DFT results

Within transition-state theory on optB88-vdW//r2SCAN+rVV10, the reaction O-H* + Mo(NtBu)2(NMe2)2 → O-Mo(NtBu)2(NMe2)* + HNMe2 (Mo(NtBu)2(NMe2)2 = bis(tert-butylimido)bis(dimethylamido)molybdenum) at a full inhibitor layer of (dimethylamino)trimethylsilane (bound by SiMe3(NMe2) + H* → SiC3H9* + C2H7N; 2.8 per nm²), less one molecule per cell, on amorphous SiO$_2$ with 4.1 OH per 100 Å² of surface (A = 1.45 nm², P = 10 Pa) (remark: not checked against measurements; one patch of a glass that a learned potential made; the slab has a lower form; with estimated vibrations) is found to have a log10 of the net rate per site in s⁻¹, ignoring competing reactions (150 °C) of 4.1, a log10 of the net rate per site in s⁻¹, ignoring competing reactions (250 °C) of 3.3 and a log10 of the net rate per site in s⁻¹, ignoring competing reactions (350 °C) of 2.1.